Calculated properties

* Cd2P6O17 (P21/c), In on Cd's site: r²SCAN with HSE06 band edges (remark: By its imaginary polar vibration the perfect crystal would distort at 0 K, and these numbers are for the undistorted form) transition level above valence band (+1/-1) 4.90 eV, transition level below conduction band (+1/-1) 1.54 eV
* 4H-carborundum (No. 186), carbon–silicon divacancy (Vac_C–Vac_Si): r²SCAN transition level above valence band (+1/0) 0.63 eV, transition level above valence band (0/-1) 1.61 eV, transition level above valence band (-1/-2) 1.98 eV, transition level above valence band (-2/-3) 2.65 eV